First-principles data

## KHS (P2₁/m), biaxially strained by -1.2% in the (001) plane
r2SCAN meta-GGA results
largest H–ligand distance in the first coordination shell: 1.345 Å
strain component in the direction normal to (001): 0.410 %